Calculated properties

* Ta3AsP2 (P-6m2): DFT-PBEsol wavenumber of the lowest-lying optical phonon at the Brillouin zone centre (negative if imaginary) 127.3 cm^-1
* Fr2PtH2 (I4/mmm): DFT-PBEsol wavenumber of the lowest-lying optical phonon at the Brillouin zone centre (negative if imaginary) 20.87 cm^-1
* CaYS2 (P4/mmm): PET-OMat-S (machine-learned potential) wavenumber of the lowest-lying optical phonon at the Brillouin zone centre (negative if imaginary) 118.5 cm^-1
* VPd2Ag (P4/mmm): MACE-MPA-0 (machine-learned potential) wavenumber of the lowest-lying optical phonon at the Brillouin zone centre (negative if imaginary) 79.81 cm^-1
* HfZr2CN2 (I4/mmm): PET-OMAD-S (machine-learned potential) wavenumber of the lowest-lying optical phonon at the Brillouin zone centre (negative if imaginary) 150.0 cm^-1
* Co3Ni (I4/mmm): EAM (force field) wavenumber of the lowest-lying optical phonon at the Brillouin zone centre (negative if imaginary) 200.3 cm^-1
* CdZn3O4 (I-42m): SevenNet-l3i5 (machine-learned potential) wavenumber of the lowest-lying optical phonon at the Brillouin zone centre (negative if imaginary) 103.8 cm^-1
* MoCoGa (I4mm): PET-OMat-S (machine-learned potential) wavenumber of the lowest-lying optical phonon at the Brillouin zone centre (negative if imaginary) 160.6 cm^-1
* Sc8FeCu2 (C2/m): MACE-MPA-0 (machine-learned potential) wavenumber of the lowest-lying optical phonon at the Brillouin zone centre (negative if imaginary) 58.64 cm^-1
* Mg2Zn2Al (P4/mbm): DFT-PBEsol wavenumber of the lowest-lying optical phonon at the Brillouin zone centre (negative if imaginary) 81.44 cm^-1
* Ba2AuO4 (I4/mmm): MACE-MPA-0 (machine-learned potential) wavenumber of the lowest-lying optical phonon at the Brillouin zone centre (negative if imaginary) 72.15 cm^-1
* TiVO4 (Pmc21): DFT-PBEsol wavenumber of the lowest-lying optical phonon at the Brillouin zone centre (negative if imaginary) 40.01 cm^-1
* TiMnAl2 (P4/mmm): PET-OMat-S (machine-learned potential) wavenumber of the lowest-lying optical phonon at the Brillouin zone centre (negative if imaginary) 175.6 cm^-1
* SrScPd2Al (I-4m2): MACE-MPA-0 (machine-learned potential) wavenumber of the lowest-lying optical phonon at the Brillouin zone centre (negative if imaginary) 85.68 cm^-1
* In2Al2PSb3 (Cm): PET-MAD-S 1.6 (machine-learned potential) wavenumber of the lowest-lying optical phonon at the Brillouin zone centre (negative if imaginary) 41.96 cm^-1
* IrZnGa (P-62m): PET-OMAD-S (machine-learned potential) wavenumber of the lowest-lying optical phonon at the Brillouin zone centre (negative if imaginary) 62.37 cm^-1
* PtNiAl2 (Fm-3m): EAM (force field) wavenumber of the lowest-lying optical phonon at the Brillouin zone centre (negative if imaginary) 128.0 cm^-1
* AgTl2CrCl6 (C2/m): DFT-PBEsol wavenumber of the lowest-lying optical phonon at the Brillouin zone centre (negative if imaginary) 22.11 cm^-1
* Hf2Se3 (C2/c): PET-OMat-S (machine-learned potential) wavenumber of the lowest-lying optical phonon at the Brillouin zone centre (negative if imaginary) -39.88 cm^-1
* Nb2V2C3 (C2/m): DFT-PBEsol wavenumber of the lowest-lying optical phonon at the Brillouin zone centre (negative if imaginary) 194.6 cm^-1
* Na2MgSnSe4 (I-4): DFT-PBEsol wavenumber of the lowest-lying optical phonon at the Brillouin zone centre (negative if imaginary) 49.87 cm^-1
* Ag8In2Sn (C2/m): DFT-PBEsol wavenumber of the lowest-lying optical phonon at the Brillouin zone centre (negative if imaginary) 61.07 cm^-1
* AuCoS2 (R-3m): DFT-PBEsol wavenumber of the lowest-lying optical phonon at the Brillouin zone centre (negative if imaginary) 87.01 cm^-1
* Al2AsSb (Amm2): DFT-PBEsol wavenumber of the lowest-lying optical phonon at the Brillouin zone centre (negative if imaginary) 14.95 cm^-1
* Ca2Ag (Pnma): DFT-PBEsol wavenumber of the lowest-lying optical phonon at the Brillouin zone centre (negative if imaginary) 30.25 cm^-1
* MgZnGa (C2/m): DFT-PBEsol wavenumber of the lowest-lying optical phonon at the Brillouin zone centre (negative if imaginary) 71.88 cm^-1
* LaScPd2Ga2 (P-3m1): PET-MAD-S 1.6 (machine-learned potential) wavenumber of the lowest-lying optical phonon at the Brillouin zone centre (negative if imaginary) 65.27 cm^-1
* YSc4Pd5 (P4/mmm): DFT-PBEsol wavenumber of the lowest-lying optical phonon at the Brillouin zone centre (negative if imaginary) 44.64 cm^-1
* Fe8Sn (I4/mmm): PET-OMat-S (machine-learned potential) wavenumber of the lowest-lying optical phonon at the Brillouin zone centre (negative if imaginary) 133.2 cm^-1
* Rb2PdO2 (Immm): SevenNet-0 (machine-learned potential) wavenumber of the lowest-lying optical phonon at the Brillouin zone centre (negative if imaginary) 58.36 cm^-1
* Ti2Pd3Ag (P4/mmm): DFT-PBEsol wavenumber of the lowest-lying optical phonon at the Brillouin zone centre (negative if imaginary) 73.04 cm^-1
* CuAl5 (Pmmm): MACE-MPA-0 (machine-learned potential) wavenumber of the lowest-lying optical phonon at the Brillouin zone centre (negative if imaginary) 83.94 cm^-1